Computed values

formula  functional  vertical offset of Mg above the highest atoms of the clean substrate [angstrom]  Mg displacement from the ideal lattice site [angstrom]  nearest Mg–Ru separation [angstrom]  net Bader charge of Mg [e]  maximum host-atom displacement [angstrom]
Mg substituting for one Ru atom at a depth of 4.4 Å in Ru(10-11)  rev-vdW-DF2  -4.34  0.03  2.69  1.50  0.09